Simulation summary

Q: What does DFT-LDA give for a palladium-for-vanadium substitution in Mg2VO4 (#227) (1/4 substitution)?
A: The density of states within about 0.4 eV of the Fermi level is 0.485 states/eV per atom, the spin polarisation near the Fermi level is 28.17 %, the net spin moment of the cell is 1.242 μB and the largest spin moment on one atom is 0.472 μB.

Task: estimate the BEEF-vdW result for a chlorine-for-sulfur substitution in Y6ZnTe3S2 (#12) (1/6 substitution) (remark: doubtful: it includes the strain energy of another functional's geometry).
Answer: substitution energy 1.4 eV

Q: What does DFT (PBEsol) give for RhPtNi2 (100) (#119) (slab thickness = 3.6 Å) (remark: doubtful)?
A: The spin polarisation near the Fermi level is -33.40 %.

Task: estimate the hybrid DFT (HSE06) result for orthorhombic beryllium silicon nitride (010) (slab thickness = 14.4 Å).
Answer: electron affinity 2.3 eV

Task: estimate the DFT (PBEsol) result for Mg2Ni3As (10-10) (#194) (slab thickness = 8.6 Å).
Answer: surface energy 1.7 J/m2

Q: What does hybrid DFT (HSE06) give for a nitrogen-for-oxygen substitution in fluorite plutonium(IV) oxide (1/16 substitution) (remark: doubtful: the cells may be in different spin or electronic states, so their differences needn't come from the stated change)?
A: The density of states within about 0.4 eV of the Fermi level is 0.163 states/eV per atom and the largest spin moment on one atom is 3.675 μB.

Task: estimate the DFT (PBEsol) result for Si3C2Ge (#8).
Answer: density of states within about 0.2 eV of the Fermi level 0.214 states/eV per atom

Task: estimate the DFT (PBEsol) result for Ti4C2AsP (P-6m2).
Answer: bulk modulus 189 GPa